Computed values

crystal, space group, case, functional, remark, result, experiment
ZrSnTe4, P-3m1, "Al substituting for Sn, 1 in 4", r2SCAN+D3(BJ), -, ΔE_sub -0.51 eV, -
monoclinic arsenic selenide, No. 12, "freestanding sheet, 4 ML", SCAN, -, electron affinity χ 4.52 eV, -
(010) monoclinic Cu3Al surface, No. 11, slab thickness = 4.0 Å, r²SCAN, -, calculated bandgap 0.00 eV, -
monoclinic Pd2PtCo3O6, No. 12, -, LDA, -, crystallographic density Dx 9.591 g cm⁻³; avg. NN distance rNN 1.894 Å; unit cell dimension a 4.826 Å; unit-cell parameter b 8.359 Å; unit-cell edge length c 6.061 Å; interaxial angle β in the conventional cell 105.4 °, -
(110) L10 NiPt surface, No. 123, slab thickness = 9.6 Å, PBE, -, net spin moment 0.57 μB/atom, -
AlAg3, Pm-3m, -, PBE+D3(BJ)+SOC, -, calculated bandgap 0.00 eV, -
GaAl2N3, P3m1, "(11-20) surface, 4.7 Å film", HSE06@PBE, -, electron affinity χ 3.50 eV, -
In3Al2As5, Imm2, "(100) surface, 8.4 Å film", PBEsol, -, γ_surf 0.63 J/m², -
(001) monoclinic HfTiSi4 surface, No. 12, slab thickness = 12.8 Å, PET-MAD-S 1.6 (machine-learned potential), -, γ_surf 1.67 J/m², -
monoclinic HfO2, P21/c, "(001) surface, 5.3 Å film", PBE, "doubtful: the cells may differ in a second way, such as a distortion that only some of them made, so their differences needn't come from the stated change", electron affinity χ 2.70 eV, HfO2 (phase not stated): electron affinity = 2.5 eV
(0001) D019 WCo3 surface, -, slab thickness = 4.1 Å, PBE, -, γ_surf 2.60 J/m², -
(001) titanium nitride surface, -, slab thickness = 8.5 Å, PBE, -, WF 2.81 eV, TiN (Fm-3m): work function = 4.7 eV
CdGeO3, R-3c, "Sb substituting for Ge, 1 in 8", LAK, doubtful: it includes the strain energy of another functional's geometry, ΔE_sub 1.61 eV, -
triclinic InGaSb2, No. 1, "As_{Sb} defect (next to 2 Ga and 2 In), 1 out of 18", r2SCANh, -, calculated largest Eg near the Fermi energy 0.715 eV; calculated HOMO-LUMO gap 0.715 eV, "undoped Ga0.5In0.5Sb (alloy, F-43m): band gap = 0.43 eV"
triclinic GeCSi4, No. 2, -, PBE, -, average electron effective mass 0.27 m_e, -
wurtzite CdTe, P63mc, "(11-20) surface, 13.8 Å film", optB88-vdW, -, ionization potential (IP) 5.48 eV, CdTe (F-43m): ionisation energy = 5.7 eV
(100) orthorhombic HfZrTi2O8 surface, No. 44, slab thickness = 10.1 Å, r²SCAN, -, avg. NN distance rNN 1.920 Å; vertical distance between the film's topmost and bottommost nuclei 9.280 Å; closest atom–atom distance 1.764 Å, -
Li3Mg, Fm-3m, -, PBEsol, -, crystallographic density Dx 0.930 g cm⁻³; avg. NN distance rNN 2.968 Å; unit cell dimension a 6.855 Å; Li–neighbour distance averaged over the 8 closest atoms 2.968 Å; Mg–neighbour distance averaged over the 8 closest atoms 2.968 Å, -
trigonal GeSi7C4, No. 156, "neutral Va_{Si} defect (site 6 of 7), 36-atom supercell, referenced to the pure elements", rev-vdW-DF2, doubtful, ΔEf -1.98 eV, -
orthorhombic GeC2O6, No. 21, -, LDA, -, average volume per atom 10.1 Å^3/atom, -
tetragonal Mg2CdZnO4, No. 123, "P_{O} defect (next to 2 Cd and 4 Mg), 1 out of 16", LDA, doubtful, total spin magnetic moment of the cell 0.006 μB; largest atomic spin magnetic moment 0.001 μB, -
trigonal MgLaGa, No. 157, "neutral Mg_{La} defect, supercell of 27 atoms", r²SCAN, -, mean density of states in a window of roughly ±0.4 eV centred on EF 0.412 states/eV per atom, -
Sn2Ge2H, -, "freestanding sheet, H → Br in the outermost H layer", HSE06, -, ionization potential (IP) 5.73 eV, -
tetragonal SnSi4C5, No. 119, -, PBE, -, unit cell dimension a 3.187 Å; unit-cell edge length c 22.70 Å; crystallographic density Dx 4.192 g cm⁻³; avg. NN distance rNN 1.934 Å; Sn–neighbour distance averaged over the 4 closest atoms 2.135 Å, -